DFT-r2SCAN gives Pb3GeSn8S8Te2Se2 (space group Cm) an orientationally averaged effective hole mass (harmonic average) of 0.295 mₑ.
DFT (LDA) gives a 2D slab of SnGeS$_3$ (space group P2$_1$/c) (1L) an orientationally averaged effective hole mass (harmonic average) of 1.419 mₑ.
DFT-PBEsol predicts that Sr$_2$AlBiO$_6$ (space group I4/m) (remark: doubtful) has an orientationally averaged effective hole mass (harmonic average) of 1.664 mₑ.
optB86b-vdW predicts that MgHg$_2$S$_3$ (space group Imm2) has an orientationally averaged effective hole mass (harmonic average) of 0.220 mₑ.
TM gives GaAl$_2$B$_2$N$_5$ (space group Imm2) (remark: doubtful) an orientationally averaged effective hole mass (harmonic average) of 0.690 mₑ.
DFT-r2SCAN gives FrK$_2$NbO$_4$ (space group I$\bar{4}$2m) an orientationally averaged effective hole mass (harmonic average) of 2.889 mₑ.
DFT-PBEsol predicts that SrPb$_2$Te$_3$ (space group C2/m) has an orientationally averaged effective hole mass (harmonic average) of 0.165 mₑ.
DFT-HSE06 predicts that ordered Cs$_2$Ba$_{0.5}$Sr$_{0.5}$CdAs$_2$ (space group I$\bar{4}$2m) has an orientationally averaged effective hole mass (harmonic average) of 2.690 mₑ and a ΔE$_{mix}$ vs. P$\bar{4}$m2 Cs$_2$SrCdAs$_2$ and P$\bar{4}$m2 Cs$_2$BaCdAs$_2$ of 1.195 meV per atom.
HLE16 predicts that a 2D slab of AlPSiS (space group P3m1) (2-layer stack) has an orientationally averaged effective hole mass (harmonic average) of 6.428 mₑ.
DFT (LDA) gives wurtzite AlAs (space group P63mc) an orientationally averaged effective hole mass (harmonic average) of 0.294 mₑ.
AM05 predicts that CsMgTlTe2 (space group C2/m) has an orientationally averaged effective hole mass (harmonic average) of 3.182 mₑ.
DFT (LDA) predicts that ordered Sn$_{0.5}$Si$_{2.5}$N$_4$ (space group F$\bar{4}$3m) has an orientationally averaged effective hole mass (harmonic average) of 0.845 mₑ.
DFT-r2SCAN gives Al$_8$C$_2$S$_5$O$_3$ (space group P1) (remark: doubtful) an orientationally averaged effective hole mass (harmonic average) of 1.564 mₑ.
r2SCAN+rVV10 gives a sheet of LaH2I (space group R-3m) (2 layers) an orientationally averaged effective hole mass (harmonic average) of 1.972 mₑ.
DFT-r2SCAN predicts that Ag2SiSe3 (space group Cmc21) has an orientationally averaged effective hole mass (harmonic average) of 0.751 mₑ.
rev-vdW-DF2 gives a 2D slab of LiSnBr$_3$ (space group Cmc2$_1$) (1L) an orientationally averaged effective hole mass (harmonic average) of 1.109 mₑ.